Calculated properties

[r2SCAN] Mn5S8 [P-3m1]: net moment = 1.00 μB per atom
[r2SCAN+U] Cr2OF3 [C2/c]: net moment = 0.50 μB per atom
[HSE06] CsPb2F5 [P-3m1]: net moment = 0.00 μB per atom
[PBE] TeSeO4 [Ima2]: net moment = 0.00 μB per atom
[r2SCAN] Sr2HgS3 [C2]: net moment = 0.00 μB per atom
[PBE] V3B [Cmcm]: net moment = 0.00 μB per atom
[r2SCAN] InGaSiS4 [I222]: net moment = 0.00 μB per atom
[r2SCAN] TlCuMn2Se3 [Cmme]: net moment = 0.00 μB per atom
[r2SCAN+rVV10] Bi3O4Cl [C2/c]: net moment = 0.00 μB per atom
[r2SCAN] Mn2MoGe [I4/mmm]: net moment = 0.00 μB per atom
[PBE] Sr3Sc4O9 [R3]: net moment = 0.00 μB per atom
[r2SCAN] SrMoN2 [P6_3/mmc]: net moment = 0.00 μB per atom